DFT-HSE06 run on AuScO2 [R-3m] finished: formation energy per atom = -2.32 eV/atom
G₀W₀@r²SCAN run on Ca5MgP4 [P21/m], start: r²SCAN finished: lowest direct r2SCAN+G0W0 bandgap = 2.36 eV, lowest direct bandgap relative to the fundamental bandgap (one-shot GW from r2SCAN) = 0.00 eV
r²SCAN with the coupling to phonons run on LiPdCuSi [F-43m] finished: r2SCAN Sommerfeld coefficient = 4.12 mJ/(mol K²)
DFT-HSE06 run on TlLaSe2 [P63/mmc] finished: calculated bandgap = 2.20 eV
DFT-r2SCAN run on Na3PO4 [Cc] finished: calculated bandgap = 4.73 eV
r²SCAN+rVV10 run on TaBr2F2 [Cmmm] finished: highest magnetic moment on any atom = 0.16 μ_B, spontaneous magnetization = 0.00 T, energy of the lowest non-ferromagnetic order relative to the ferromagnetic state = -30 meV per magnetic atom
r²SCAN+rVV10 run on KNa2TaS4 [P-421c] finished: average volume per atom = 24.2 Å3/atom
DFT-r2SCAN run on CeOsAsN [P4/nmm] finished: magnetic moment = 0.00 μ_B/atom